Simulation summary

When Ta2W3C5 (space group Amm2) is calculated with PBEsol, the Debye temperature ΘD from the average sound velocity is 578.1 K.
When monoclinic Cu2CdTiSTe3 (space group Cm, No. 8) is calculated with HSE06, the E_form is -0.54 eV/atom.